Formula, System, Functional, Remark, Initial-state Ga 1s core-level binding energy shift relative to the Ga average in the defect-free film [eV], Initial-state Ga 1s core-level shift (CLS) from the same atom's binding energy in the pristine structure [eV]
amorphous oxide of Ga and Zn in the atomic ratio 1:1, "Ga atom (bonded to 4 O; 3.86 Å from the defect) at an O vacancy holding one H (charge -1; as H on metal; the missing O was bonded to 1 Ga and 3 Zn; nearest metals Zn at 1.7 Å, Ga at 1.7 Å, Zn at 1.8 Å, Zn at 2.1 Å and Zn at 3.7 Å)", DFT-r2SCAN, "not checked against measurements; a learned potential made the glass; it may ionize in a larger cell; metals trap two of the electrons; without the cell's charged background, about 0.2 eV higher per unit of positive charge; with the core hole its sign may differ", 0.19, -0.04
amorphous oxide of In and Ga in the atomic ratio 1:2, "Ga atom (bonded to 5 O; 3.37 Å from the defect) at an O vacancy with one H 4.3 Å away (charge +1; as H on metal; the missing O was bonded to 1 In and 2 Ga; the metals nearest to the vacant site are Ga at 1.9 Å, In at 2.0 Å, Ga at 2.3 Å, In at 2.9 Å and Ga at 3.5 Å)", DFT-r2SCAN, "not checked against measurements; a learned potential made the glass; without the cell's charged background, about 0.2 eV higher per unit of positive charge; with the core hole its sign may differ", -0.02, -0.38
a-In–Ga–Zn–O with cation ratio In:Ga:Zn = 5:1:3, "Ga atom (bonded to 5 O; 3.67 Å from the defect) at an O vacancy holding one H (charge -1; as H on metal; the missing O was bonded to 3 In and 1 Zn; nearest metals In at 1.6 Å, In at 2.0 Å, Zn at 2.1 Å, In at 2.7 Å and In at 3.4 Å)", DFT-r2SCAN, "not checked against measurements; a learned potential made the glass; it may ionize in a larger cell; metals trap two of the electrons, and in HSE06 such forms are almost never as stable as charge +1; without the cell's charged background, about 0.2 eV higher per unit of positive charge; with the core hole its sign may differ", 0.17, -0.04
amorphous Ga-Zn oxide (Ga:Zn = 2:1), "Ga atom (bonded to 4 O; 3.51 Å from the defect) at an O vacancy (charge 0; the missing O was bonded to 2 Ga and 1 Zn; nearest metals Zn at 1.3 Å, Ga at 1.6 Å, Ga at 2.8 Å, Ga at 3.2 Å and Ga at 3.5 Å)", DFT-r2SCAN, not checked against measurements; a learned potential made the glass; includes a lasting rearrangement of the glass; with the core hole its sign may differ, 0.05, 0.56
amorphous Ga-Zn oxide (Ga:Zn = 5:1), "Ga atom (bonded to 4 O; 2.70 Å from the defect) at interstitial H (charge -1; as H on metal; nearest metals Zn at 1.6 Å, Ga at 1.8 Å, Ga at 2.7 Å, Ga at 2.8 Å and Ga at 2.8 Å)", DFT-r2SCAN, "not checked against measurements; a learned potential made the glass; usually not the lowest form at this charge; without the cell's charged background, about 0.2 eV higher per unit of positive charge; with the core hole its sign may differ", 0.03, -0.04
amorphous In-Ga oxide (In:Ga = 1:5), "Ga atom (bonded to 4 O; to 5 O without the defect; 2.36 Å from the defect) at an O vacancy (charge +2; the missing O was bonded to 1 In and 2 Ga; nearest metals Ga at 2.4 Å, Ga at 2.6 Å, In at 2.6 Å, In at 3.0 Å and Ga at 3.1 Å)", DFT-r2SCAN, "not checked against measurements; a learned potential made the glass; includes a lasting rearrangement of the glass; without the cell's charged background, about 0.2 eV higher per unit of positive charge; with the core hole its sign may differ", 0.18, 0.19
amorphous In-Ga oxide (In:Ga = 2:1), "Ga atom (bonded to 6 O; 3.56 Å from the defect) at an O vacancy holding one H (charge -1; as H on metal; the missing O was bonded to 2 In and 2 Ga; nearest metals In at 1.6 Å, In at 2.0 Å, Ga at 2.2 Å, Ga at 3.0 Å and Ga at 3.3 Å)", DFT-r2SCAN, "not checked against measurements; a learned potential made the glass; it may ionize in a larger cell; metals trap two of the electrons, and in HSE06 such forms are almost never as stable as charge +1; includes a lasting rearrangement of the glass; without the cell's charged background, about 0.2 eV higher per unit of positive charge; with the core hole its sign may differ", 0.01, -0.10
amorphous In-Ga-Zn oxide (In:Ga:Zn = 1:3:6), "Ga atom (bonded to 4 O; 2.69 Å from the defect) at an O vacancy (charge +2; the missing O was bonded to 2 Ga and 1 Zn; nearest metals Ga at 1.8 Å, Zn at 1.9 Å, Ga at 2.7 Å, In at 3.1 Å and Zn at 3.1 Å)", DFT-r2SCAN, "not checked against measurements; a learned potential made the glass; without the cell's charged background, about 0.2 eV higher per unit of positive charge; with the core hole its sign may differ", -0.18, -0.10
amorphous Ga-Zn oxide (Ga:Zn = 1:5), "Ga atom (bonded to 4 O; 3.94 Å from the defect) at an O vacancy holding two H (charge +2; as one H on metal and a hydroxyl; the missing O was bonded to 2 Ga and 1 Zn; nearest metals Ga at 1.7 Å, Zn at 2.0 Å, Ga at 2.9 Å, Zn at 3.0 Å and Ga at 3.3 Å)", DFT-r2SCAN, "not checked against measurements; a learned potential made the glass; without the cell's charged background, about 0.2 eV higher per unit of positive charge; with the core hole its sign may differ", -0.12, 0.03
amorphous In-Ga oxide (In:Ga = 3:1), "Ga atom (bonded to 4 O; to 5 O without the defect; 2.41 Å from the defect) at an O vacancy (charge +2; the missing O was bonded to 2 In and 2 Ga; nearest metals Ga at 2.3 Å, In at 2.3 Å, Ga at 2.4 Å, In at 2.6 Å and Ga at 3.4 Å)", DFT-r2SCAN, "not checked against measurements; a learned potential made the glass; includes a lasting rearrangement of the glass; without the cell's charged background, about 0.2 eV higher per unit of positive charge; with the core hole its sign may differ", 0.53, 0.27
amorphous In-Ga-Zn oxide (In:Ga:Zn = 3:2:1), "Ga atom (bonded to 4 O; 3.89 Å from the defect) at interstitial H (charge -1; as H on metal; nearest metals In at 1.8 Å, In at 2.2 Å, Ga at 3.0 Å, Zn at 3.6 Å and In at 3.7 Å)", DFT-r2SCAN, "not checked against measurements; a learned potential made the glass; usually not the lowest form at this charge; includes a lasting rearrangement of the glass; without the cell's charged background, about 0.2 eV higher per unit of positive charge; with the core hole its sign may differ", 0.20, 0.03
a-In–Ga–Zn–O with cation ratio In:Ga:Zn = 2:1:2, "Ga atom (bonded to 4 O; 2.69 Å from the defect) at interstitial H (charge +1; as a hydroxyl; nearest metals In at 2.6 Å, Zn at 2.7 Å, In at 2.7 Å, Ga at 2.7 Å and In at 3.0 Å)", DFT-r2SCAN, "not checked against measurements; a learned potential made the glass; without the cell's charged background, about 0.2 eV higher per unit of positive charge; with the core hole its sign may differ", 0.12, 0.02
amorphous Ga2O3, "Ga atom (with a share of the trapped electrons; neighbours O at 1.94, 1.96, 2.02 and 2.02 Å; nearest metal Ga at 2.42 Å; 3.49 Å from the defect) at an O vacancy holding one H (charge -1; as H on metal; the missing O was bonded to 3 Ga; nearest metals Ga at 1.9 Å, Ga at 2.0 Å, Ga at 2.2 Å, Ga at 3.0 Å and Ga at 3.2 Å)", DFT-r2SCAN, "not checked against measurements; a learned potential made the glass; metals trap two of the electrons; without the cell's charged background, about 0.2 eV higher per unit of positive charge; with the core hole its sign may differ", -0.59, -0.62
amorphous In-Ga-Zn oxide (In:Ga:Zn = 1:4:1), "Ga atom (bonded to 5 O; 2.42 Å from the defect) at interstitial H (charge -1; as a hydroxyl; nearest metals Ga at 2.4 Å, Ga at 2.7 Å, In at 2.8 Å, In at 3.0 Å and Ga at 3.1 Å)", DFT-r2SCAN, "not checked against measurements; a learned potential made the glass; metals trap two of the electrons, and in HSE06 such forms are almost never as stable as charge +1; without the cell's charged background, about 0.2 eV higher per unit of positive charge; with the core hole its sign may differ", 0.20, 0.24
amorphous Ga-Zn oxide (Ga:Zn = 1:2), "Ga atom (bonded to 4 O; 3.40 Å from the defect) at an O vacancy holding one H (charge -1; as H on metal; the missing O was bonded to 2 Ga and 1 Zn; nearest metals Zn at 1.8 Å, Ga at 1.9 Å, Ga at 2.1 Å, Zn at 2.7 Å and Ga at 3.4 Å)", DFT-r2SCAN, "not checked against measurements; a learned potential made the glass; metals trap two of the electrons, and in HSE06 such forms are almost never as stable as charge +1; without the cell's charged background, about 0.2 eV higher per unit of positive charge; with the core hole its sign may differ", 0.17, -0.18
amorphous In-Ga-Zn oxide (In:Ga:Zn = 1:1:2), "Ga atom (bonded to 4 O; 3.82 Å from the defect) at an O vacancy holding one H (charge -1; as H on metal; the missing O was bonded to 2 In and 2 Zn; nearest metals Zn at 1.7 Å, Zn at 2.0 Å, In at 2.1 Å, In at 2.1 Å and In at 3.1 Å)", DFT-r2SCAN, "not checked against measurements; a learned potential made the glass; it may ionize in a larger cell; metals trap two of the electrons, and in HSE06 such forms are almost never as stable as charge +1; without the cell's charged background, about 0.2 eV higher per unit of positive charge; with the core hole its sign may differ", -0.31, -0.03